First-principles data

compound	system	experiment	theory	direction-averaged lattice contribution to the thermal conductivity at 300 K [W/(m K)]	average κL at 300 K (isotopically pure) [W/(m K)]
cubic boron nitride	at p = 8 GPa	BN (cubic, F-43m) at ambient pressure: thermal conductivity = 6 W/(cm K) (300 K)	PET-OMat-S (machine-learned potential)	848.5	1731
rock-salt strontium selenide	at p = 6 GPa	-	PET-OMat-S (machine-learned potential)	25.12	26.99